Computed values

PBE gives a neutral B interstitial in Be2YNbSi2 in P-3m1 (under +2% of biaxial strain in the (0001) plane (on the ordered crystal's own axes), 24-atom cell, from the pure elements) (remark: doubtful: it includes the strain energy of another functional's geometry) an E$_{form}$ of 1.52 eV.

LDA gives a neutral aluminum monovacancy (V$_{Al}$) (site 1 of 6) in Al$_{6}$PAs$_{5}$ in P3m1 (36-atom supercell, referenced to the pure elements) an E$_{form}$ of 4.01 eV.

PBE gives a neutral oxygen monovacancy (V$_{O}$) (6-fold site) in lanthanum oxide in P$\bar{3}$m1 (-1% biaxial (0001) strain, 30-atom supercell, La-rich conditions) (remark: doubtful: it includes the strain energy of another functional's geometry) an E$_{form}$ of 0.86 eV.

PBE predicts that a neutral tellurium antisite on the gallium site (Te$_{Ga}$) (site 2 of 2) in defect chalcopyrite cadmium gallium telluride in I$\bar{4}$ (35-atom supercell, referenced to the pure elements) has an E$_{form}$ of 2.34 eV.

PBEsol gives a neutral nitrogen monovacancy (V$_{N}$) (site 2 of 2) in Ti$_{4}$CN$_{3}$ in Cmmm (32-atom supercell, referenced to the pure elements) an E$_{form}$ of 2.60 eV.

PBEsol gives a neutral germanium monovacancy (V$_{Ge}$) (site 1 of 3) in Ge$_{3}$Si$_{11}$ in Cm (56-atom simulation cell, Ge-rich chemical potentials) an E$_{form}$ of 3.25 eV.

r²SCAN gives a neutral germanium antisite on the silicon site (Ge$_{Si}$) in Ru$_{4}$Ge$_{3}$Si in R3 (32-atom supercell, referenced to the pure elements) an E$_{form}$ of 0.69 eV.

PBE gives a neutral oxygen monovacancy (V$_{O}$) (next to 1 Nb and 1 Zr) in Ba$_{2}$ZrNbO$_{6}$ in P4/mmm (30-atom supercell, referenced to the pure elements) an E$_{form}$ of 6.24 eV.